First-principles data

r2SCAN predicts that Ba₂ZnAl₂ (Immm) has a density of states within about 0.2 eV of the Fermi level of 0.801 states/eV per atom.
AM05 predicts that a substitutional Zr impurity at the Ti site (Zr_Ti) (site 2 of 4) in Ti₇C₃N₄ (R3̄m) (14.3% Zr-doped) has a density of states within about 0.4 eV of the Fermi level of 0.327 states/eV per atom.
r2SCAN+SOC predicts that Rb₅TlCl₂Br₄ (Cm) has a calculated band gap of 4.12 eV.
LDA predicts that a free-standing 2D crystal of Al₃B₅N₅P₃ (Cm) (2 monolayers) (remark: doubtful: the cell may not be fully relaxed) has an electron affinity of 4.46 eV.
HSE03 predicts that the YNiCuSi₂ (100) surface (I4̄m2) (d_slab = 11.8 Å) has a calculated band gap of 0.00 eV.
r2SCAN predicts that Ge substituting for Ni in delta-Al3Ni2 (P-3m1) (1 in 12) has a lattice constant a of 4.044 Å, a lattice constant c of 4.870 Å, a mean distance from the doped site to its 11 nearest neighbours of 2.633 Å and a change in volume per atom of 2.063 %.
r2SCAN+D3(BJ) gives a free-standing 2D crystal of Sb₂Te₃ (P3̄m1) (2 monolayers) a calculated smallest direct gap of 0.720 eV.
HSE06 gives Ta₄Nb₂VC₇ (R3m) a formation energy of -0.69 eV per atom.
r2SCAN predicts that a substitutional In impurity at the Pb site (In_Pb) in PbCd₂Te₃ (Pmn2₁) (1 of 4 replaced) has a lattice constant a of 4.611 Å, a lattice constant b of 15.61 Å, a lattice constant c of 6.346 Å, a mean distance from the doped site to its 4 nearest neighbours of 3.047 Å and a change in volume per atom of -1.029 %.
PBEsol predicts that the ScCr₂Te₄ (001) surface (C2/m) (d_slab = 6.1 Å) has a density of states within about 0.2 eV of the Fermi level of 0.834 states/eV per atom, a spin polarisation near the Fermi level of 8.20 % and a largest spin moment on one atom of 0.895 μB.
HSE06 predicts that BeHg₃Te₄ (P4̄3m) has a calculated widest gap near the Fermi level of 0.843 eV and a calculated gap between filled and empty levels of 0.843 eV.
PBEsol predicts that the Y₂CrMoCSi₂ (010) surface (Cm) (d_slab = 3.7 Å) has a work function of 3.71 eV.
optB88-vdW predicts that a neutral Pt vacancy (V_Pt) (next to 7 Cu, 2 Ge and 3 Pt) in Pt₄Cu₅Ge (P1̄) (30-atom supercell, referenced to the pure elements) (remark: doubtful: it includes the strain energy of another functional's geometry) has a formation energy of 0.77 eV.
HSE06 predicts that SrMg₂SnSi (I4mm) (remark: doubtful: it includes the strain energy of another functional's geometry) has a formation energy of -0.39 eV per atom.
HSE06 gives a substitutional P impurity at the N site (P_N) in Sr₂H₃NO₆ (P6̄2m) (25% P-doped) a calculated widest gap near the Fermi level of 4.818 eV and a calculated gap between filled and empty levels of 4.818 eV.
r2SCAN predicts that the MoPt₅ (100) surface (Cmmm) (d_slab = 7.8 Å) has a density of states within about 0.2 eV of the Fermi level of 0.915 states/eV per atom.
HSE06 gives a substitutional In impurity at the Mg site (In_Mg) in CsMg₄Bi₃ (P4/mmm) (1 of 16 replaced) (remark: doubtful) a substitution energy of 1.18 eV.
HISS gives the ZrTiGe₂O₈ (100) surface (Cmm2) (d_slab = 9.6 Å) an electron affinity of 5.52 eV.
r2SCAN gives the (0001) surface of Ti2Pd2Sn (R-3m) (9.5 Å film) a mean distance to the nearest neighbour of 2.651 Å, a distance between the film's outermost nuclei of 7.833 Å and a shortest distance between two atoms of 2.567 Å.
As measured, undoped ZnSe (F-43m) has a band gap of 2.58 eV (298 K, direct). r2SCAN+D3(BJ) gives a substitutional C impurity at the Se site (C_Se) in cubic ZnSe (1 of 16 replaced) (remark: doubtful: the moment doesn't fit the electron count, so bands are partly filled on this k-mesh) a calculated widest gap near the Fermi level of 1.812 eV and a calculated gap between filled and empty levels of 0.000 eV.
r2SCAN gives a thin film exposing the (010) face of OsTe₂ (around 13 Å in thickness) a work function of 4.84 eV.
GW (G0W0@r2SCAN) predicts that Pb substituting for Sn in CdSnPSb (P1) (1 in 10) has a calculated widest gap near the Fermi level of 0.258 eV and a calculated gap between filled and empty levels of 0.258 eV.
HSE06 predicts that Ag₇AuAlGeSb (Cm) has a formation energy of 0.01 eV per atom.
TM gives a neutral O vacancy (site 6 of 8) in Mg3In2SnO8 (Cm) (28-atom cell) a calculated widest gap near the Fermi level of 1.439 eV and a calculated gap between filled and empty levels of 1.439 eV.
HISS gives Pd2InAl (P4/mmm) a density of states within about 0.2 eV of the Fermi level of 0.240 states/eV per atom.
PBEsol+DMFT predicts that a substitutional Fe impurity at the Ti site (Fe_Ti) (site 4 of 7) in HfTi₇C₄N₄ (R3m) (14.3% Fe-doped) has a largest lasting moment of a d shell in the paramagnet of 0.735 μB and a largest instantaneous moment of a d shell of 1.764 μB.
HISS predicts that the NaLiZnO₂ (100) surface (C2/m) (d_slab = 15.8 Å) (remark: doubtful: it includes the strain energy of another functional's geometry) has a surface energy of 0.51 J/m².
TM predicts that a substitutional As impurity at the Te site (As_Te) (site 5 of 5) in Cd₄Hg₂SeTe₅ (P3m1) (1 of 15 replaced) (remark: doubtful: it includes the strain energy of another functional's geometry) has a substitution energy of 1.02 eV.
r2SCAN+SOC gives a substitutional Br impurity at the S site (Br_S) in WC-type HfS (1 of 18 replaced) (remark: doubtful: it includes the strain energy of another functional's geometry) a substitution energy of 3.25 eV.
HSE06 gives O substituting for N in Fe6Ga2N (P4/mmm) (1 in 4) a net spin moment of the cell of 63.85 μB and a largest spin moment on one atom of 3.066 μB.
HISS+SOC gives the ZrTaN₃ (001) surface (Pnma) (d_slab = 12.0 Å) a calculated smallest direct gap of 1.472 eV.
vdW-DF-cx predicts that the Ta₄WC₅ (100) surface (C2/m) (d_slab = 9.0 Å) (remark: doubtful: it includes the strain energy of another functional's geometry) has a surface energy of 3.70 J/m².